According to r2SCAN+rVV10, Lu$_2$MnSe$_4$ (Fd$\bar{3}$m, cubic) has a formation energy per atom of -1.8 eV atom⁻¹. According to DFT-r2SCAN, KRh2O4 (Pm) has a formation energy per atom of -1.2 eV atom⁻¹. According to DFT-r2SCAN, Mn2FeCo3Si3 (Amm2) has a formation energy per atom of -0.4 eV atom⁻¹. According to DFT-r2SCAN, Cr2NbWO8 (Cm) has a formation energy per atom of -2.5 eV atom⁻¹. At the optB86b-vdW level, LaRuSi (P4/nmm, tetragonal) shows a formation energy per atom of -0.8 eV atom⁻¹. According to DFT-r2SCAN, Pa$_2$Ru$_2$Sn (Cmmm, orthorhombic) has a formation energy per atom of -0.6 eV atom⁻¹. According to DFT-r2SCAN, As$_2$BaO$_8$Sn (P321, trigonal) has a formation energy per atom of -1.9 eV atom⁻¹. At the DFT-r2SCAN level, CrMgN$_2$ (Pna2$_1$, orthorhombic) shows a formation energy per atom of -0.8 eV atom⁻¹. According to DFT-r2SCAN, Ga$_2$Ni$_3$Y (P6/mmm, hexagonal) has a formation energy per atom of -0.6 eV atom⁻¹. According to r2SCAN+D4, lanthanum sulfide bromide (P2$_1$/c, monoclinic) has a formation energy per atom of -2.5 eV atom⁻¹. At the DFT-r2SCAN level, Bi$_2$Ir (P2$_1$/c, monoclinic) shows a formation energy per atom of 0.0 eV atom⁻¹. According to DFT-PBE, LuScIr2 (Fm-3m) has a formation energy per atom of -0.9 eV atom⁻¹. According to DFT-r2SCAN, CoCr$_3$S$_6$ (R3, rhombohedral) has a formation energy per atom of -0.9 eV atom⁻¹. According to DFT-PBE, CSi$_3$Ti$_5$ (P6$_3$/mcm, hexagonal) has a formation energy per atom of -0.8 eV atom⁻¹. According to r2SCAN+rVV10, cesium hexachloroplumbate(IV) (Fm$\bar{3}$m, cubic) has a formation energy per atom of -1.7 eV atom⁻¹. According to PBE+D3, AsCl$_7$ (R3m, rhombohedral) has a formation energy per atom of -0.4 eV atom⁻¹. At the DFT-PBE level, CrCs$_3$Se$_3$ (P6$_3$/mcm, hexagonal) shows a formation energy per atom of -0.9 eV atom⁻¹. According to DFT-r2SCAN, CdKP (P4/nmm, tetragonal) has a formation energy per atom of -0.5 eV atom⁻¹. At the r2SCAN0 level, Cl$_2$CsLi (P4/nmm, tetragonal) shows a formation energy per atom of -2.2 eV atom⁻¹. According to DFT-r2SCAN, Na$_6$P$_4$O$_{10}$·4H$_2$O (P$\bar{1}$, triclinic) has a formation energy per atom of -1.8 eV atom⁻¹. According to DFT-PBE, Cs2NaEuBr6 (Fm-3m) has a formation energy per atom of -1.7 eV atom⁻¹. According to DFT-PBE, GaSn$_2$V$_2$ (Cmce, orthorhombic) has a formation energy per atom of -0.1 eV atom⁻¹. According to r2SCAN+rVV10, chromium diphosphide (Pnnm, orthorhombic) has a formation energy per atom of -0.4 eV atom⁻¹. According to DFT-r2SCAN, AgMg$_5$ (Pmmn, orthorhombic) has a formation energy per atom of -0.1 eV atom⁻¹.